DFT results

formula  symmetry  method  result
Ni3PdO6  R3  r2SCAN+U  mean Ni on-site force constant 301 N/m; mean Pd on-site force constant 603 N/m; mean O on-site force constant 230 N/m
half-Heusler TaRuSb  -  r2SCAN meta-GGA  mean Ta on-site force constant 228 N/m; mean Ru on-site force constant 271 N/m; mean Sb on-site force constant 214 N/m
HoBi2O4Br  P4/mmm, No. 123  r2SCAN meta-GGA  mean Ho on-site force constant 186 N/m; mean Bi on-site force constant 219 N/m; mean O on-site force constant 158 N/m; mean Br on-site force constant 36 N/m
LiBiPd2O4 (lithium bismuth palladium oxide)  P4/nmm, No. 129  r2SCAN meta-GGA  mean Li on-site force constant 81 N/m; mean Bi on-site force constant 205 N/m; mean Pd on-site force constant 346 N/m; mean O on-site force constant 212 N/m
In(TeO3)Cl  P21/c  r2SCAN+rVV10  mean In on-site force constant 228 N/m; mean Te on-site force constant 434 N/m; mean Cl on-site force constant 71 N/m; mean O on-site force constant 213 N/m
Pd3Se2 (palladium selenide)  R32, No. 155  r2SCAN meta-GGA  mean Pd on-site force constant 123 N/m; mean Se on-site force constant 125 N/m
cubic Y2O3  Ia-3  r2SCAN meta-GGA  mean Y on-site force constant 248 N/m; mean O on-site force constant 164 N/m
ZrRu3C (zirconium ruthenium carbide)  Pm-3m, No. 221  r2SCAN meta-GGA  mean Zr on-site force constant 147 N/m; mean Ru on-site force constant 222 N/m; mean C on-site force constant 259 N/m
FePdPt2O6 (iron palladium platinum oxide)  Cmmm, No. 65  r2SCAN+U  mean Fe on-site force constant 104 N/m; mean Pd on-site force constant 403 N/m; mean Pt on-site force constant 661 N/m; mean O on-site force constant 278 N/m
Ba2MgP2 (barium magnesium phosphide)  Cmc21, No. 36  r2SCAN+rVV10  mean Ba on-site force constant 74 N/m; mean Mg on-site force constant 76 N/m; mean P on-site force constant 84 N/m
CsIn5S8 (cesium indium sulfide)  C2/m, No. 12  r2SCAN meta-GGA  mean Cs on-site force constant 26 N/m; mean In on-site force constant 124 N/m; mean S on-site force constant 109 N/m
NaMn(SCN)3·3H2O  P-3  r2SCAN+rVV10  mean Na on-site force constant 64 N/m; mean Mn on-site force constant 109 N/m; mean C on-site force constant 752 N/m; mean O on-site force constant 568 N/m; mean N on-site force constant 597 N/m; mean H on-site force constant 277 N/m
YGe2 (yttrium germanide)  Cmmm, No. 65  r2SCAN meta-GGA  mean Y on-site force constant 100 N/m; mean Ge on-site force constant 97 N/m
Ti6O (titanium oxide)  P-31c, No. 163  r2SCAN meta-GGA  mean Ti on-site force constant 158 N/m; mean O on-site force constant 204 N/m
HfTiS4 (hafnium titanium sulfide)  C2/m, No. 12  r2SCAN+rVV10  mean Hf on-site force constant 192 N/m; mean Ti on-site force constant 131 N/m; mean S on-site force constant 135 N/m
La4Ga6O15  Ima2  r2SCAN meta-GGA  mean La on-site force constant 181 N/m; mean Ga on-site force constant 358 N/m; mean O on-site force constant 206 N/m